formula; symmetry; case; method; remark; result
subsurface H migration toward the (0001) surface of Ru; -; the most weakly bound atom of an adsorbed layer of 10.5 H atoms/nm² (6 per cell), with the others left on the surface, from its most stable site 2.15 to 4.3 Å deep to that up to 2.15 Å deep, no tunneling; BEEF-vdW + harmonic transition-state theory on rescaled rev-vdW-DF2 geometries and vibrations; not checked against measurements; "log10 k (k in s⁻¹) at 200 °C 5.7; log10 k (k in s⁻¹) at 300 °C 7.0; log10 k (k in s⁻¹) at 400 °C 7.9"
Ge-O bond breaking by H3PO4(aq) in SiGe modeled as a GeH2(SiH3)-OH cluster; -; with 3 extra explicit water molecules and 1 M etchant, via an associative route; PBE0-D3(BJ)/SMD//B3LYP-D4; "this method missed its lab check; the change with temperature is unreliable"; "log10 of the Eyring rate constant per bond (s⁻¹) at 80 °C and 1 M etchant 4.7; log10 of the Eyring rate constant per bond (s⁻¹) at 160 °C and 1 M etchant 4.5"
Si DB with two Si and one O nearest neighbours near the interface of Si(001)/SiO2/HfO2:La; -; 0.5 Å into the Si from interface 1, the upper (001) face of Si against SiO2, total charge 0, reaction: Si• + H2 → Si-H + H; LC-ωPBE + transition-state theory with a kT/h prefactor; "one path at one site in one model; the released atom ends up bonded, not free; may include a change elsewhere in the stack; the same calculation in HSE06 missed its lab check"; "log10 k_f (k_f in s⁻¹, ZPE-corrected) at 125 °C 2.9; log10 k_f (k_f in s⁻¹, ZPE-corrected) at 400 °C 7.2"
AlCl3 adsorbed on the clean, buckled-dimer Ge(100)-p(2×2) surface; -; molecularly adsorbed at 0.78 per nm²; r2SCAN+rVV10; this method missed its lab check; E(adsorbate/surface) − E(surface) − ½E(Al2Cl6) -1.06 eV
gas-phase dissociative ionization e⁻ + BHEt2 → BHEt⁺ + C2H5 + 2 e⁻; -; -; B2GP-PLYP-D3(BJ)//ωB97X-D3(BJ); not checked against measurements; 0 K thermochemical threshold energy 10.99 eV
the reaction CHNH* → HCN* + H* on Al/Co-terminated CoAl(110); -; -; RPBE//rev-vdW-DF2; not checked against measurements; ΔE_rxn (species adsorbed separately) -0.33 eV
clean (100)-oriented TiN surface; -; "reaction [CO2]H* + RuO4 → [CO2]ORuO2(OH)* at a full inhibitor layer of HCOOH (bound by HCOOH → CHO2* + ½ H2; 5.6 per nm²), supercell area 1.78 nm², p_gas = 10 Pa"; transition-state theory on r2SCAN+rVV10; "not checked against measurements; its electronic state is in doubt; the adsorbed precursor is ionized, so this holds only at about one per cell; with estimated vibrations"; "Arrhenius activation energy of the surface reaction starting from the adsorbed state at 250 °C 0.34 eV; log10(ν / s⁻¹) of the reaction out of the adsorbed state at 250 °C 10.8; log10 of the rate constant from the adsorbed state in s⁻¹ at 250 °C 7.5"
clean molybdenum (110) surface; -; ordered monolayer of the phosphonic acid C10H6F17O3P (R-PO(OH)2 → RPO3H* + ½ H2, R = 1H,1H,2H,2H-perfluorodecyl), areal density 3.58 nm⁻², 1-molecule supercell; BEEF-vdW on rev-vdW-DF2 geometries; not checked against measurements; "reaction energy per molecule relative to the uncoated surface and gas-phase molecules (negative = favorable) -3.17 eV; work function of the bare surface 4.79 eV"
the reactant complex of the gas-phase abstraction Ru(dmbd)(CO)3 + OH → Ru(CH3C(CH2)C(CH2)CH2)(CO)3 + H2O; -; "doublet; dmbd: 2,3-dimethylbutadiene"; ωB97M-V//ωB97X-D3(BJ); not checked against measurements; enthalpy at 298 K with respect to the infinitely separated reactants -51.5 kJ mol⁻¹
In-Ga-Zn oxide (amorphous, 3:1:2 metal atomic ratio); -; "O atom (bonded to 4 In; 2.64 Å from the defect) at interstitial H (charge -1; as H on metal; nearest metals In at 1.8 Å, In at 2.0 Å, In at 2.8 Å, In at 3.0 Å and In at 3.4 Å)"; r²SCAN; "such values missed their lab check; a learned potential made the glass; usually not the lowest form at this charge; includes a lasting rearrangement of the glass"; "¹⁷O NMR quadrupolar coupling parameter C_Q -1.06 MHz; quadrupolar asymmetry 0.87"
cubic carbon; Fd-3m, cubic; sheared along [100] on (001), cell otherwise free to relax; PBEsol; "the same calculation in r2SCAN missed its lab check; in r2SCAN an instability sets in before the peak"; ideal shear strength τ_max (first peak of true stress vs. strain) 136.7 GPa
PF* → F* + P* on Ni/Si-terminated NiSi(111); -; -; optB88-vdW//rev-vdW-DF2; not checked against measurements; ΔE_rxn (species adsorbed separately) -1.75 eV
fluorinated monoclinic ZrO2(-111), with 18.0 F per nm²; -; reaction Zr(C2H5)* + F* + Zn(C2H5)2(g) → Zr(C2H5)2* + ZnF(C2H5)(g) at a top Zr atom (originally bonded to already come out onto the surface, 6.4 Å from its site, and has 6 F), in a rebuilt form of the surface, 1.33 nm² cell; RPBE//r2SCAN+rVV10; "not checked against measurements; includes a rearrangement of the surface; the surface has many rebuilt forms, and lower ones may exist; the surface is metastable, as it has a lower form"; reaction energy of the ligand uptake step 0.38 eV
the gas-phase reaction Ge(acnac)2 → Ge(acnac) + acnac; -; acnac: 4-methylamino-3-penten-2-onato; a collision-limit estimate on r2SCAN-D4//PBE0-D3(BJ); not checked against measurements; "upper-bound log10 k(p→∞) at 200 °C, with k in s⁻¹ -10.1; upper-bound log10 k(p→∞) at 300 °C, with k in s⁻¹ -4.7; upper-bound log10 k(p→∞) at 400 °C, with k in s⁻¹ -0.8"
formation of the Ga(SiH3)⁺/SiH3⁻ ion pair in electron collisions with free Ga(SiH3)2 molecules; -; -; ωB97M-V//ωB97X-D3(BJ); not checked against measurements; 0 K thermochemical threshold energy 7.38 eV
gaseous ClF5; -; name: chlorine pentafluoride; ωB97M-V//ωB97X-D3(BJ); "not checked against measurements; spin-contaminated"; vertical detachment energy (VDE) of the anion 6.19 eV
Ti-doped polar orthorhombic HfO2 (Pca2₁) with Ti on 3.12% of cation sites; -; zero stress, one Hf31TiO64 SQS supercell, coherent switching, oxygen moving across the cation planes, Pbcm pathway; r2SCAN+rVV10; "this method missed its lab check; real films switch at far lower fields"; "homogeneous-switching coercive field from the path's steepest slope, forward 16.9 MV/cm; backward intrinsic coercive field (maximum-slope estimate from the switching path) 16.9 MV/cm"
amorphous In-Zn oxide (In:Zn = 1:1); -; In atom (bonded to 5 O at 2.06 to 2.16 Å), defect-free, quenched sample 2; HSE06 on r2SCAN geometries; "such values missed their lab check, which had only other elements; a learned potential made the glass"; C_Q(¹¹⁵In) 82 MHz
β-Si3N4(0001) with 6.0 NH2 and 6.0 NH per nm²; -; etch step (*N)2(*NH)Si(NH2) + H2O(g) → (*N)2(*NH)Si(OH) + NH3(g) (H2O replacing NH2), 1.50 nm² cell; ωB97M-V//r2SCAN+rVV10; r2SCAN+rVV10 missed its lab check on barriers; "E_a from the adsorbed state 1.65 eV; ΔE_TS (relative to the separated reactants) 1.26 eV; backward barrier from the adsorbed product state 2.19 eV"
O-site N in amorphous In-Ga mixed oxide ([In]:[Ga] = 2:1); -; O site, original bond lengths Ga–O 1.85 Å, In–O 2.17 Å, In–O 2.18 Å, Ga–O 2.23 Å; DD-PBE0; "a learned potential made the glass; not checked against measurements, and a related check on crystals missed; one site in one model"; "ΔE_rxn of O vacancy filling (½N2 reference, charge 0 → -1, E_F = E_C, negative when favored) -0.12 eV; ΔE_rxn of O vacancy filling (½N2 reference, charge +2 → -1, E_F = E_C, negative when favored) -0.11 eV"
hexagonal lanthanum sesquioxide; P-3m1, trigonal; V_O defect, oxygen site having 4 lanthanum neighbours, mean distance 2.39 Å, excess of spin-up over spin-down worth 0 μB at charge +2 and 1 μB at charge +1, charge +1 relaxed to a metastable form; DD-r2SCAN; such values missed their lab check; full width at half maximum of the emission band at 0 K for electron capture at charge +2 0.46 eV
single Co adatom on α-cristobalite SiO2(101) with 4.9 F per nm²; -; no reaction with the surface; r2SCAN+rVV10; this method missed its lab check; atomic binding energy to the surface, referenced to the atom in vacuum (positive if bound) 0.28 eV
hydroxylated α-Al2O3(0001), with 15.3 bridging OH per nm²; -; "band of the O-H stretch of OH bonded to two Al (the lower in wavenumber of 2 such; one mode per cell) at the reacting site before the step O-H* + MoCl5 → O-MoCl4* + HCl, 1.4 nm² cell"; PBEsol; not checked against measurements; integrated IR absorption intensity per cell, polarised along the surface normal 6.7 km/mol
InGaZnO4 in a low-density amorphous state at 5.24 g/cm³; -; "Zn atom (with a share of the trapped electrons; neighbours O at 2.02, 2.03 and 2.07 Å; nearest metal Ga at 2.63 Å; 1.59 Å from the defect) at an O vacancy holding one H (charge -1; as H on metal; the missing O was bonded to 1 Ga and 2 Zn; nearest metals Zn at 1.3 Å, Zn at 1.6 Å, Ga at 1.7 Å, In at 3.1 Å and Zn at 3.5 Å)"; LAK on r2SCAN geometries; "such values missed their lab check; a learned potential made the glass; metals trap two of the electrons, and in HSE06 such forms are almost never as stable as charge +1"; "C_Q (e²qQ/h) of ⁶⁷Zn -15.6 MHz; quadrupolar asymmetry 0.46"
zinc-blende aluminum monophosphide; -; C_P defect; r2SCAN with HSE06 band edges + a hydrogenic model with r2SCAN's band mass; this method missed its lab check; "(-/0) level relative to the valence band maximum 0.14 eV; (-/0) level's depth below the conduction band minimum 2.14 eV"
In-Ga-Zn oxide (amorphous, 3:1:1 metal atomic ratio); -; "O atom (neighbours Zn at 2.08 Å (which has 4 O), In at 2.12 Å (5 O), In at 2.16 Å (4 O), In at 2.19 Å (6 O); 2.91 Å from the defect) at an O vacancy (charge +1; the missing O was bonded to 3 In and 1 Ga; nearest metals Ga at 1.7 Å, In at 2.2 Å, In at 2.5 Å, In at 2.9 Å and In at 3.4 Å)"; HSE06 on r2SCAN geometries; "a learned potential made the glass; this form is never the stable one in HSE06"; "l = 0 component of the spin population in the atom's PAW augmentation sphere 0.005 electrons; atomic p spin population (PAW sphere) 0.054 electrons"
AlN(10-10), with one F on each top Al and one H on each top N; -; band of the N-H stretch of weakly hydrogen-bonded NH bonded to three Al (6 modes per cell), 0.9 nm² cell; rev-vdW-DF2; not checked against measurements; integrated IR absorption intensity per cell, polarised along the surface normal 130 km/mol
reaction Ru(dmbd)(CO)2* → Ru(dmbd)(CO)* + CO* on Ru/Si-terminated CsCl-type RuSi(110); -; dmbd: 2,3-dimethylbutadiene; harmonic transition-state theory on rev-vdW-DF2; this method missed its lab check on barriers; "log₁₀ of the forward rate constant k_f (s⁻¹) at 200 °C 11.2; log₁₀ of the forward rate constant k_f (s⁻¹) at 300 °C 11.4; log₁₀ of the forward rate constant k_f (s⁻¹) at 400 °C 11.6; log10 of the backward rate constant in site⁻¹ s⁻¹ at 300 °C and unit coverages 6.4"
Cu; Fm-3m; I trapped at a vacancy, I next to 12 Cu; r²SCAN; -; "net Bader charge of iodine -0.19 e; volume of the I atom's Bader basin 19.6 Å^3"
cation-anion co-doped m-ZrO2 (P21/c), Al on 12.5% of cation sites, F on 6.25% of anion sites; -; zero stress, one Zr28Al4O60F4 special quasirandom structure (SQS); HSE06 on r2SCAN+rVV10 geometries; not checked against measurements; calculated energy gap (counting any defect levels) 5.44 eV
CH3CCH2* → CH2CCH2* + H* on the Mo/N-terminated β-Mo2N(001) surface; -; -; rev-vdW-DF2; -; "C-H bond length in the transition state (breaking bond) 1.62 Å; imaginary frequency of the transition state (magnitude, rigid slab) 825 cm-1; net QTAIM charge on the adsorbate in the transition state -1.04 e; ZPE correction to the forward barrier -0.11 eV"
c-CeO2(110) (fluorite, Fm-3m, free-standing slab, 8 cation layers); -; 6 H2O(ads) per side per cell, cell area 42 Å²; LDA on r2SCAN+rVV10 geometries; not checked against measurements; energy relative to the bulk cubic (fluorite, Fm-3m) phase and free H2O at 0 K -457.3 meV per cation